| Compound | Case | Functional | Remark | Result |
|---|---|---|---|---|
| gaseous P(tBu)⁻ | doublet, anion of: (tert-butyl)phosphorus | ωB97X-D3(BJ) | - | P-C distance (center to ligand) 1.899 Å |
| gaseous PMe2(SMe)⁻ | doublet, anion of: (methanethiolato)dimethylphosphine | ωB97X-D3(BJ) | the ion is at best metastable | P-C distance (center to ligand) 1.852 Å; P-S distance 2.804 Å; C-P-C angle 98 degrees; smallest C-P-S angle 87 degrees; largest C-P-S angle 91 degrees |
| gaseous PMe2(OiPr) | - | PBE0-D3(BJ) | - | P-C distance (centre to ligand) 1.828 Å; P-O distance (centre to ligand) 1.653 Å; intrinsic atomic orbital charge on the central P 0.80 e; Bader charge on the central P 1.82 e |